First-principles data

According to PBE0-D3(BJ)/SMD//B3LYP-D4, the aqueous cleavage of the Ga-O bond of Ga(OH)2(H2O)-OZn(OH)(H2O)2 (a cluster model of an oxide of In, Ga, Zn or Sn, such as IGZO or ITO) by acid hydrolysis with H3O⁺ (3 further explicit waters, etchant at 1 mol/L, hydrolysis) (remark: this method missed its lab check; includes the metal's uptake of water; the metal may hold too few waters; forms with a further bridge, which can be much lower, were left out) has a reactant-complex free energy at 25 °C, referenced to the free reactants of -45.2 kJ mol⁻¹, a ΔG(separated reactants → TS) at 25 °C for Ga–O rupture of 16.4 kJ mol⁻¹ and a ΔG(separated reactants → product complex) at 25 °C of -39.3 kJ mol⁻¹.
According to LAK on r2SCAN geometries, an O atom (bonded to 1 Ga and 2 Zn; 3.83 Å from the defect) at interstitial H (charge -1; as a hydroxyl; nearest metals Ga at 2.4 Å, Zn at 2.4 Å, Ga at 2.7 Å, Ga at 2.9 Å and Ga at 2.9 Å) in a-GaZnO (Ga:Zn = 2:1) (remark: such values missed their lab check; a learned potential made the glass; metals trap two of the electrons, and in HSE06 such forms are almost never as stable as charge +1; includes a lasting rearrangement of the glass) has a ¹⁷O C_Q of -4.14 MHz.
According to r2SCAN meta-GGA, a vacancy–nitrogen defect pair (V(C)–N(C)) in 3C-CSi (most stable geometry for each charge state) (remark: not checked against measurements) has a P_min (q = +1, EF at VBM), lowest principal value of the elastic dipole tensor Pij (P > 0 for expansion) of -15.0 eV, a P2 (principal elastic dipole components ordered P1 ≤ P2 ≤ P3, positive = expansive), q = +1, EF = E_VBM of -12.9 eV and a P_max(q = +1, EF = E_VBM), largest eigenvalue of the elastic dipole tensor (positive = expansion) of 8.2 eV.
According to PBEsol on r2SCAN+rVV10 geometries, a free-standing HfO₂ slab (parent phase: monoclinic P21/c, orientation: (-111), cation layers: 6) (Hf-site Nd doping in the second metal layer, 2 Nd and 1 vacant O site per 44 Å² of film, uncapped) (remark: the same calculation in r2SCAN+rVV10 missed its lab check) has a segregation energy from the film's middle (negative if favorable) of -0.351 eV per Nd.
At the LAK on r2SCAN geometries level, a Ga atom (bonded to 4 O at 1.82 to 1.87 Å) (the lower in coupling of 2 such) in amorphous InGaZnO₄ (a-InGaZnO₄) (quenched structure 7, no defects) (remark: such values missed their lab check; a learned potential made the glass) shows a quadrupole interaction constant C_Q of the ⁷¹Ga nucleus of 7.1 MHz.
According to RPBE//r2SCAN+rVV10, N adsorbed on clean Cu(100), coverage 3.9 nm⁻² (in-plane supercell area: 1.01 nm2) (remark: r2SCAN+rVV10 missed its lab check on level shifts) has a φ of 4.49 eV and a work function change relative to the unmodified surface of 0.15 eV.
At the DD-PBE0 on r2SCAN+rVV10 geometries level, a rutile TiO₂ supercell (8 formula units) containing 1 oxygen vacancy and 2 La substituting for Ti (lowest-energy arrangement considered, +2% biaxial epitaxial strain, (110) film, SG P1) (remark: not checked against measurements; the rutile cell is partly reconstructed; for one orientation of the dopants) shows a calculated VBM–CBM gap of 4.42 eV.
At the HSE06 on r2SCAN+rVV10 geometries level, a polar o-phase (Pca21) ZrO₂ (011) film with 8 layers of metal ions and vacuum on both sides (polar c axis, OH⁻ groups added to the positive face and H⁺ ions to the negative face, 2 of each per 38 Å² surface cell) (remark: not checked against measurements; includes the effect of the field from its faces' net charge) shows a surface excess energy per unit area relative to the parent crystal and gaseous H₂O at 0 K, averaged over both sides of 0.995 J m⁻² and an energy measured from the monoclinic (P21/c) bulk and a reservoir of free H₂O at 0 K of 356.5 meV per cation.
At the PBE0-D3(BJ)//ωB97X-D3(BJ) level, the gas-phase dissociation MoCl5(NH2) → MoCl5 + NH2 (remark: not checked against measurements) shows a D_0 of 1.38 eV.
At the rev-vdW-DF2//r2SCAN+rVV10 level, the reaction Cl* + PH3 → PH2* + HCl on Si(100)-(2×1) with Cl-Si-Si-Cl surface dimers (one Cl per dimer atom) (1.18 nm² periodic slab model) (remark: r2SCAN+rVV10 missed its lab check on barriers) shows a ΔE‡ (from the adsorbed state) of 0.92 eV and a transition-state energy relative to the separated reactants of 0.78 eV.
According to r2SCAN+rVV10//rev-vdW-DF2, CHCC adsorbed on Co/Si-terminated CoSi(100) (remark: the same calculation in rev-vdW-DF2 missed its lab check; the slab's lower magnetic state isn't used) has a formation energy with CH₄(g) and H₂(g) as reference states of 5.07 eV.
At the ωB97X-D3(BJ) level, gaseous IF5⁺ (doublet, cation of: iodine pentafluoride) shows a minimum center–ligand bond length r(I–F) of 1.780 angstrom, a maximum centre-to-ligand I–F distance of 1.834 angstrom, a smallest ∠(F–I–F) of 90 ° and a largest ∠F–I–F of 180 °.
According to rev-vdW-DF2, SiN(CH₃)₂_ads + H_ads → HN(CH₃)₂_ads + Si_ads on silicon-terminated PtSi(011) (lattice constants b < a < c) (remark: the saddle is only one stage's, and another may be higher; DFT didn't follow the whole path) has a stretched N-Si bond length in the TS geometry (bond breaking) of 3.11 angstrom, a N–H distance in the transition state, forming bond of 1.02 angstrom, a ν_imag of the transition state (magnitude, slab frozen) of 138 cm-1, a Bader charge on the adsorbate in the transition state (net) of 0.64 e and a zero-point energy correction to the forward activation energy of 0.08 eV.
At the LAK level, Li2AgAl (F-43m) (remark: not checked against measurements) shows a Sharvin conductance per unit area through the (001) plane of 0.851 ×10¹⁵ S/m², a Sharvin conductance per unit area through the (110) plane of 0.830 ×10¹⁵ S/m², a Sharvin conductance per unit area through the (111) plane of 0.860 ×10¹⁵ S/m² and a ballistic conductance per area, mean over all planes of 0.847 ×10¹⁵ S/m².
According to r2SCAN meta-GGA, a Zn atom (bonded to 4 O; 3.84 Å from the defect) at an O vacancy (charge 0; the missing O was bonded to 1 In, 1 Ga and 1 Zn; nearest metals In at 1.9 Å, Zn at 2.0 Å, Ga at 2.0 Å, Zn at 3.2 Å and Zn at 3.3 Å) in In-Ga-Zn oxide (amorphous, 1:1:4 metal atomic ratio) (remark: not checked against measurements; a learned potential made the glass; it may ionize in a larger cell; with the core hole its sign may differ) has an initial-state Zn 1s core-level binding energy shift relative to the Zn average in the defect-free film of 0.23 eV and an initial-state zinc 1s core-electron binding energy minus that of the same atom without the defect of 0.29 eV.
According to r2SCAN+rVV10, Gd-doped wurtzite Ga₀.₇₅Sc₀.₂₅N with Gd on 12.5% of cation sites (fully relaxed, single Ga₃₀Sc₁₂Gd₆N₄₈ SQS) has an effective coordination number (ECN) of Ga of 3.9, an average first-shell bond length of Ga of 1.966 angstrom, an effective coordination number (ECN) of Gd of 4.1, an average first-shell bond length of Gd of 2.253 angstrom, an effective coordination number (ECN) of Sc of 4.0 and an average first-shell bond length of Sc of 2.091 angstrom.
According to DFT-LDA, Hf₀.₅Zr₀.₅O₂ (polar orthorhombic Pca2₁) doped with Ba on 3.12% of the cation sublattice and charge-balanced by vacancies on 1.56% of O sites (single-domain (111) epitaxial film at -3% in-plane biaxial strain, single Zr₁₆Hf₁₅BaO₆₃ SQS, 1 ∥ long axis, 3 ∥ polarization defined relative to the fluorite phase) (remark: not checked against measurements) has a C11 of 441 GPa, a C22 of 379 GPa, a C33 of 336 GPa, a C23 of 124 GPa, a C13 of 149 GPa and a C12 of 192 GPa.
According to r2SCAN + a Boltzmann size-effect model, LiPd (P-6m2) ((11-20) top surface, current along [0001], single crystal with fully diffuse surfaces) (remark: not checked against measurements; its bulk resistivity comes from a calculation that missed its lab check) has a square-wire resistivity at 295 K and 5 nm linewidth of 95.7 μΩ·cm, a square-wire resistivity at 295 K and 10 nm linewidth of 51.6 μΩ·cm and a square-wire resistivity at 295 K and 20 nm linewidth of 29.4 μΩ·cm.
At the DFT (PBEsol) level, a 4-atom Ag cluster on α-cristobalite SiO2(101) with 4.9 F per nm² (lowest form found, unreacted with the surface) (remark: the same calculation in r2SCAN+rVV10 missed its lab check) shows an energy gain per atom on clustering of isolated adatoms (positive if clustering is favourable) of 1.34 eV, a ΔE for detaching one adatom to infinite separation on the surface of 2.27 eV, an energy per atom above the bulk-metal reference of 1.69 eV, a cohesive energy per atom of the adsorbed cluster, including its bonding to the surface, vs. free atoms (positive = bound) of 1.40 eV and a splitting energy into 2-atom + 2-atom adsorbed clusters of 1.38 eV.
According to LAK on r2SCAN geometries, an O atom (bonded to 2 In and 1 Ga; to 3 In and 1 Ga without the defect; 3.45 Å from the defect) at an O vacancy holding one H (charge +1; as H on metal; the missing O was bonded to 1 In and 2 Zn; nearest metals Zn at 2.0 Å, Zn at 2.2 Å, In at 2.5 Å, Zn at 3.0 Å and In at 3.1 Å) in In-Ga-Zn oxide (amorphous, 2:1:3 metal atomic ratio) (remark: such values missed their lab check; a learned potential made the glass) has a ¹⁷O C_Q of -2.96 MHz.
At the r2SCAN meta-GGA level, HfO₂ (polar orthorhombic Pca2₁) doped with Al on 12.5% of the cation sublattice and charge-balanced by vacancies on 3.12% of O sites ((111) film, biaxial strain ε = -2%, one quasi-random cation arrangement in a Hf₂₈Al₄O₆₂ cell) (remark: not checked against measurements; a more distorted form of the stress-free polar phase is lower) shows a mean static relative permittivity at constant strain of 23.0, an ε⊥ (static, normal to the film plane, fixed strain) of 24.6, a mean high-frequency relative permittivity of 4.49, a clamped static relative permittivity along a (long axis) of 17.9, an ε22^S (static) of 23.9 and a clamped static relative permittivity along the polar axis c of 27.0.
At the transition-state theory on CCSD(T)//PBE0-D3(BJ) level, the gas-phase reaction VO(OiPr)3 + H2O → VO(OH)(OiPr)2 + iPrOH (remark: not checked against measurements; the barrier from the reactants' complex may be much higher) shows a common logarithm of the pseudo-unimolecular rate constant in s⁻¹ at 200 °C with the co-reactant at 100 Pa of -2.9, a common logarithm of the pseudo-unimolecular rate constant in s⁻¹ at 300 °C with the co-reactant at 100 Pa of -1.9 and a common logarithm of the pseudo-unimolecular rate constant in s⁻¹ at 400 °C with the co-reactant at 100 Pa of -1.2.
At the RPBE level, half-Heusler AuMgSn (F-43m) (remark: not checked against measurements) shows a squared Drude plasma energy of 38.8 eV².
At the harmonic transition-state theory on rev-vdW-DF2 level, the reaction HCl* → Cl* + H* on Al-terminated θ-CuAl2(001) precovered with 5.5 Cl per nm² (1.46 nm² cell) (remark: this method missed its lab check on clean surfaces' barriers) shows a log10(k_rev/s⁻¹) at 300 °C, per site at unit coverages of 3.0.
According to HSE06 + transition-state theory with a kT/h prefactor, oxygen vacancy (V_O) close to the interface between amorphous Al₂O₃ and amorphous In₃GaZn₂O₈ (1.3 Å into the amorphous Al2O3 from interface 1, total charge +1, reaction: H in the O vacancy → the vacancy + H on a nearby anion) (remark: one path at one site in one model; an end point may not be fully relaxed; the reactants have a lower arrangement; not checked against measurements) has a lg(kf/s⁻¹), ZPE-corrected, at 125 °C of -4.5 and a lg(kf/s⁻¹), ZPE-corrected, at 400 °C of 2.9.
At the DFT (PBEsol) level, the band of the bend of H bonded to two Ge (mixed with the bend of GeH bonded to two Ge; the lower in wavenumber of 2 such; one mode per cell) at the reacting site after the step H* + H* → H2(g) (with both atoms from the first of two neighbouring top atoms that aren't dimerised (GeH-H and GeH-H); each site atom also has an outer H) on H-covered Ge(001)-2×1 (2.6 nm² cell) (remark: not checked against measurements; the product may have lower forms) shows an integrated IR absorption intensity per cell, polarised along the surface normal of 0.0 km/mol.
At the RPBE//r2SCAN+rVV10 level, the reaction C2H5* → H* + C2H4(g) (β-hydride elimination; the group's β H atom goes to a surface Ge atom that is two bonds from its site) at the two atoms of one dimer (Ge-C2H5 and Ge-H) on Ge-terminated Si(001)-(2×1), clean apart from the reaction site, with Ge as the top atomic layer (2.36 nm² simulation cell) (remark: not checked against measurements; a spin crossing wasn't calculated; a state with two lone dangling bonds may have a lower, spin-polarized form) shows an activation energy of 1.73 eV and a barrier for the back reaction of the adsorbed products of 0.38 eV.
At the ωB97M-V//ωB97X-D3(BJ) level, the Co + Br⁻ dissociation channel of gas-phase CoBr⁻ (remark: not checked against measurements; the double hybrid and the other functionals disagree; a ground state's spin is unsure) shows an E_diss at 0 K of 1.71 eV.
According to DD-r2SCAN, a vacancy of O next to interstitial H in bixbyite In2O3 (Ia-3) (net spin 0 μB at charge +3 and 1 μB at charge +2) (remark: one charge is never the lowest (negative U); the pair isn't bound at some charges) has a generalized coordinate change ΔQ, charge states +3/+2 of 2.60 amu^½ Å and a peak atomic displacement for the +3/+2 charge-state pair of 0.12 angstrom.
At the r2SCAN+rVV10 level, the band of the antisymmetric N-H stretch of weakly hydrogen-bonded NH2 bonded to Si (one mode per cell) at the reacting site after the step N-MoCl4* + NH3 → N-MoCl3(NH2)* + HCl (earlier: MoCl5 binds at N-H and loses Cl as HCl; one surface proton had also moved) on β-phase Si₃N₄ (0001) surface with areal densities of 6.0 NH₂/nm² and 6.0 NH/nm² (slab model with a cell area of 1.5 nm²) (remark: the product may have lower forms) shows a bond length averaged over the stretching bonds of 1.013 angstrom, an axial component of the bond's Cartesian interatomic force constant of 41.3 eV/Å² and a d(H···N) of 2.22 angstrom.
At the LAK on r2SCAN geometries level, an O atom (neighbours Ga at 1.85 Å (which has 4 O), Zn at 1.94 Å (4 O), In at 2.21 Å (6 O); H at 2.11 Å; 2.11 Å from the defect) at interstitial H (charge 0; as H on metal; nearest metals Zn at 1.8 Å, Ga at 2.2 Å, In at 3.2 Å, In at 3.3 Å and Ga at 3.3 Å) in In-Ga-Zn oxide (amorphous, 1:2:1 metal atomic ratio) (remark: a learned potential made the glass; the structure isn't a minimum in HSE06; this form is never the stable one in HSE06) shows a ¹⁷O isotropic hyperfine coupling constant of -87.0 MHz, a smallest-magnitude principal value of the ¹⁷O hyperfine tensor of -51.0 MHz, a principal ¹⁷O hyperfine coupling constant of intermediate magnitude of -52.0 MHz and a largest-magnitude ¹⁷O A-tensor principal component of -157 MHz.
According to HSE06 hybrid DFT, V_Sn defect in a suspended 1T-SnSe₂ monolayer (remark: the same atoms are lower as another defect; depends on the cell's size; not checked against measurements) has an E_f^0 referenced to α-tin of 3.35 eV, an E_f (q = 0, Sn-rich) of 3.35 eV and an E_f (q = 0, Se-rich) of 2.13 eV.